Simulation summary

* Ge2 Hf1 O8 Si1 (No. 143): PBE formation energy -2.19 eV atom⁻¹
* TiSi (titanium monosilicide) (No. 65), under biaxial strain of +3% in the (100) plane, other dimensions fixed: PBEsol nearest-neighbor distance averaged over all atoms 2.662 angstrom, shortest Si nearest-neighbour distance 2.662 angstrom, longest center-to-vertex distance in the Si coordination polyhedron 2.879 angstrom